Simulation summary

hydroxylated m-HfO2(-111) (2.3 terminal OH and 2.3 μ-OH per nm²), band of the O-H stretch of hydrogen-bonded OH bonded to two Hf (the higher in wavenumber of 2 such; one mode per cell) at the reacting site before the step (O)2HfCl2* + H2O → (O)2HfCl(OH)* + HCl (earlier: HfCl4 binds at O-H and loses Cl as HCl, then the grafted group loses Cl as HCl to another O-H), cell area 1.3 nm²
functional: r²SCAN+rVV10
mean bond distance of the stretching bonds: 0.980 angstrom
Cartesian spring constant between the bonded atoms along the internuclear axis: 41.6 eV/Å²
H···O H-bond distance: 2.06 angstrom

H-terminated Si(110) (one H per surface Si atom), band of the Si-H stretch of SiH bonded to three Si (5 modes per cell) at the reacting site before the step Si-H* + MoO2Cl2 → Si-MoO2Cl* + HCl, cell area 1.3 nm²
functional: rev-vdW-DF2
mean bond distance of the stretching bonds: 1.508 angstrom

amorphous SiO2 surface model (OH coverage = 4.1 nm⁻²), band of the antisymmetric Si-Cl stretch of Cl bonded to Si (3 modes per cell) at the reacting site after the step O-H* + Si2Cl6 → O-Si(SiCl3)Cl2* + HCl (SiCl3 = trichlorosilyl), cell area 1.5 nm²
functional: PBEsol
remark: one small patch, and a learned potential made the glass; the product may have lower forms
mean bond distance of the stretching bonds: 2.042 angstrom

bare AlN(10-10), band of the symmetric C-H stretch of CH3 bonded to Si (2 modes per cell) at the reacting site after the step SiMe3(NMe2) → SiMe3* + NMe2*, 0.9 nm² cell
functional: PBEsol
remark: the product may have lower forms
mean bond distance of the stretching bonds: 1.104 angstrom